At the rev-vdW-DF2 level, an ordered monolayer of the carboxylic acid C7HF5O2 (R-COOH → RCOO* + ½ H2, R = pentafluorophenyl) on bare Ni(111) (3.85 molecules per nm², 2 per cell) (remark: not checked against measurements; uncertain by about 0.2 μB) shows a Δμ_spin of the ferromagnetic slab (coated − uncoated) of 0.2 μB per molecule.